Ti2PbSrO6 (space group I4mm, #107) by MACE-MPA-0 (machine-learned potential) => c11 279.9 GPa, c12 75.45 GPa, c13 71.86 GPa, c33 78.76 GPa, c44 -0.34 GPa
NiO (space group F-43m) by DFT (r2SCAN) (remark: doubtful) => c11 166.8 GPa, c12 177.0 GPa, c44 -26.66 GPa
InBN2 (space group P3m1, #156) by DFT (PBEsol) (remark: doubtful: the cell is unstable against strain in DFT) => c11 -1516 GPa, c12 1881 GPa, c13 111.3 GPa, c33 576.2 GPa, c44 24.34 GPa
PbSiN2 (space group R3m, #160) by PET-MAD-S 1.6+D3(BJ) (machine-learned potential) (remark: doubtful: the cell is unstable against strain in DFT) => c11 305.7 GPa, c12 93.89 GPa, c13 -1.83 GPa, c33 47.14 GPa, c44 -4.22 GPa
CdOsBa2C6 (space group Fm-3m, #225) by MACE-MPA-0 (machine-learned potential) => c11 84.80 GPa, c12 53.28 GPa, c44 -15.06 GPa
In3Bi (space group Fm-3m) by PET-OMat-S (machine-learned potential) => c11 17.52 GPa, c12 32.06 GPa, c44 -3.51 GPa
ω-Ta (space group P6/mmm) by EAM (force field) => c11 260.9 GPa, c12 162.9 GPa, c13 82.38 GPa, c33 373.6 GPa, c44 -20.34 GPa
AgInOS (space group P3m1) by MACE-MPA-0 (machine-learned potential) (remark: doubtful: it relaxed to a cell whose proportions differ from the given one's by over 8%) => c11 71.77 GPa, c12 44.05 GPa, c13 56.49 GPa, c33 101.1 GPa, c44 -1.03 GPa
V3Al3As8 (space group P-6, #174) by MACE-MPA-0 (machine-learned potential) => c11 10.91 GPa, c12 77.64 GPa, c13 30.47 GPa, c33 55.50 GPa, c44 11.03 GPa
Mg2Na4CS2 (space group P4/mmm, #123) by PET-OMat-S (machine-learned potential) => c11 64.16 GPa, c12 26.18 GPa, c13 12.76 GPa, c33 36.61 GPa, c44 14.72 GPa
AlAgCu2Li4 (space group R-3m, #166) by MACE-MPA-0 (machine-learned potential) => c11 85.89 GPa, c12 33.62 GPa, c13 17.46 GPa, c33 91.47 GPa, c44 12.31 GPa
Ga2Al2La (space group P-3m1, #164) by SevenNet-l3i5 (machine-learned potential) => c11 96.72 GPa, c12 50.85 GPa, c13 57.74 GPa, c33 86.82 GPa, c44 -29.02 GPa
Nb (space group Fm-3m, #225) by PET-OMat-S (machine-learned potential) (remark: doubtful: the cell is unstable against strain in DFT) => c11 0.50 GPa, c12 223.7 GPa, c44 -42.26 GPa
Hg2STe (space group P3m1) by PBE+D3 (remark: doubtful) => c11 55.27 GPa, c12 41.67 GPa, c13 32.85 GPa, c33 75.36 GPa, c44 3.14 GPa
Al3Mo (space group I4/mmm, #139) by SevenNet-l3i5 (machine-learned potential) => c11 174.4 GPa, c12 176.7 GPa, c13 92.93 GPa, c33 197.7 GPa, c44 56.42 GPa
Mg2PI (space group R3m, #160) by SevenNet-l3i5+D3(BJ) (machine-learned potential) => c11 63.65 GPa, c12 38.37 GPa, c13 17.94 GPa, c33 59.25 GPa, c44 -0.80 GPa